Calculations on LaAu2Si2 (P4/nmm) (on the lattice of UAu2Si2) with HSE06 yield a density of states within about 0.2 eV of the Fermi level of 0.239 states/eV per atom. Calculations on hexagonal Co2B3 (P63/mmc, hexagonal) with r2SCAN yield a density of states within about 0.2 eV of the Fermi level of 0.439 states/eV per atom, a shear modulus (Hill average) of 112.0 GPa, a Young's modulus (Hill average) of 296.1 GPa, an elastic constant C11 of 328.9 GPa, an elastic constant C12 of 229.3 GPa and an elastic constant C13 of 204.2 GPa. Calculations on trigonal NbCo2Cu3Al2 (P3m1, trigonal) with TM yield a density of states within about 0.2 eV of the Fermi level of 0.688 states/eV per atom. Calculations on TiPtRu2 (P21/m) with BEEF-vdW yield a density of states within about 0.2 eV of the Fermi level of 0.992 states/eV per atom.